Simulation summary

Compound  Symmetry  System  Functional  Remark  Result  experiment
As1 Au1 Ba2  R3m, #160  -  LDA  -  atomic volume 35 Å3/atom  -
B3 Bi1 P2  P3m1, #156  -  LDA  -  formation energy per atom 0.2 eV/atom  -
Au1 Ca1 Ge2 Pd1  I-4m2, #119  -  HISS+SOC  -  atomic volume 19 Å3/atom  -
Cs2 F5 Ni1  P4/mmm, #123  -  PBEsol+U  -  maximum local spin moment 2.323 μB  -
In1 Pt2 Sr1 Ti1  I-4m2, #119  -  PET-MAD-S 1.6 (machine-learned potential)  -  B0 95 GPa  -
Y3 Zn1  P4/mmm, #123  -  HSE  -  density of electronic states g(E) within roughly 0.2 eV on either side of the Fermi level 0.829 states/eV per atom; mean Fermi velocity ⟨vF⟩ 2.545 10⁵ m/s  -
Au1 Ba1 In1  P-6m2, #187  -  GGA-PBEsol  -  elastic stiffness constant C13 30.62 GPa; elastic stiffness constant C33 37.06 GPa; elastic stiffness constant C44 16.86 GPa; direction-averaged Drude plasma frequency 4.612 eV; ab-plane unscreened plasma frequency 4.768 eV; free-carrier plasma energy in the c direction 4.285 eV  -
C1 Sc1 Y1  P2/m, #10  +2.4% uniaxial deformation along [010]  r²SCAN  -  density of electronic states g(E) within roughly 0.2 eV on either side of the Fermi level 0.774 states/eV per atom; E_strain 5.301 meV/atom; uniaxial stress (tension positive) 3.434 GPa  -
AgHfNbO5  C2/c  on the lattice of AgHfVO5  HSE  -  theoretical lowest direct bandgap 3.818 eV  -
SnSi3  P-6m2  -  r²SCAN  -  volumetric mass density 3.595 g cm⁻³; mean nearest-neighbour distance 2.420 angstrom; cell parameter a 4.024 angstrom; c-axis lattice parameter 13.37 angstrom; ⟨dNN⟩ (Sn site, 4-fold coordination) 2.548 angstrom  -
Al1 Ru1 Sc2  Fm-3m, #225  -  MS2  -  density of electronic states g(E) within roughly 0.2 eV on either side of the Fermi level 0.547 states/eV per atom; mean Fermi velocity ⟨vF⟩ 4.443 10⁵ m/s  -
Sc2SnN3  Immm  -  r²SCAN  -  density of electronic states g(E) within roughly 0.2 eV on either side of the Fermi level 0.216 states/eV per atom  -
O3 Sr1 Ti1  R-3, #148  (10-10)-plane biaxial strain: +3%  r²SCAN  -  static εr 19  unstrained O3 Sr1 Ti1 (perovskite, Pm-3m): static permittivity = 300 (298 K)
Au1 C1 Mo2  P63/mmc, #194  -  PET-OMAD-S (machine-learned potential)  -  VRH shear modulus G 88.46 GPa; polycrystalline Young's modulus (Hill) 235.0 GPa; elastic stiffness constant C11 338.4 GPa; elastic stiffness constant C12 164.3 GPa; elastic stiffness constant C13 175.0 GPa; elastic stiffness constant C33 345.8 GPa  -
Au2 Ca1 Ga2 Sc1  P-3m1, #164  -  r²SCAN  -  atomic volume 20 Å3/atom  -
tetragonal SrZrO3  -  -  r²SCAN  -  volumetric mass density 5.412 g cm⁻³; mean nearest-neighbour distance 2.196 angstrom; cell parameter a 5.771 angstrom; c-axis lattice parameter 8.358 angstrom; mean nearest-neighbour (NN) distance of zirconium for a coordination number of 6 2.093 angstrom  density = 5.3 g/cm³ (tetragonal perovskite, 1173 K, theoretical density), a = 5.85, c = 8.295 Å (tetragonal, high-temperature form, above 900 C)
Pd5 Sn1  C2/m, #12  -  GGA-PBEsol  -  atomic volume 15 Å3/atom  -
Cd3 S2 Sn1 Te2  P3m1, #156  P = 6 GPa  vdW-DF3-opt2  -  theoretical band-gap energy 0.0 eV  -
B1 Ba1 Na1 O3  C2/m, #12  -  DD-r²SCANH+SOC  -  theoretical lowest direct bandgap 7.400 eV  -
Fe6 Ni1 Pd1 Pt4  I4/mmm, #139  -  PET-OMat-S (machine-learned potential)  -  transverse wave speed cT in a polycrystalline solid 2.541 km/s; elastic-constant Debye temperature TD 353.3 K  -
BaLu2S4  Fd-3m  -  r²SCAN+D3(BJ)-ATM  -  static εr 12  -
Cd3 Hg1 Te6 Zn2  P3m1, #156  -  SCAN+rVV10  -  atomic volume 32 Å3/atom  -
Mg4 Mn1 Se2 Te3  Imm2, #44  with the lattice vectors of Cd4MnSe2Te3  r²SCAN  without LO-TO splitting  ω_max(Γ) 287 cm^-1  -
Ge1 S2 Se6 Sn3  P3m1, #156  +1.2% uniaxial deformation along [1-100]  r²SCAN+D3(BJ)-ATM  -  theoretical band-gap energy 0.3 eV  -